With r2SCAN meta-GGA, we obtain for the (Clᵢ + As_Si) complex in Si (elemental silicon) (defect charge 0, Cs point symmetry) a Cl-Si bond distance at the defect in the 64-site cell with one k-point of 2.061 angstrom and a total spin magnetic moment of 0 μB.